the reaction CH3OH* + Br* → CH3O* + HBr* on Mo(110) precovered with 5.3 Br per nm², 1.12 nm² cell
functional: harmonic transition-state theory on rev-vdW-DF2
remark: this method missed its lab check on clean surfaces' barriers; the layer rearranges into a higher form than its reference, and a lower one may exist
log10 of the forward rate constant in s⁻¹ (200 °C, per site at unit coverages): -0.2
log10 of the forward rate constant in s⁻¹ (300 °C, per site at unit coverages): 2.0
log10 of the forward rate constant in s⁻¹ (400 °C, per site at unit coverages): 3.6
log10 of the backward rate constant in s⁻¹ (300 °C, per site at unit coverages): 7.9

the reaction Ru(acac)3* → Ru(CH3C(O)CHC(CH2)O)(acac)2* + H* on Ru(10-15), acac: acetylacetonate
functional: harmonic transition-state theory on rev-vdW-DF2
remark: this method missed its lab check on barriers
log10 of the forward rate constant in s⁻¹ (200 °C): 9.0
log10 of the forward rate constant in s⁻¹ (300 °C): 9.6
log10 of the forward rate constant in s⁻¹ (400 °C): 10.0
log10 of the backward rate constant in s⁻¹ (300 °C, per site at unit coverages): 1.4
log10 of the reaction probability per collision from the gas (300 °C): 0.0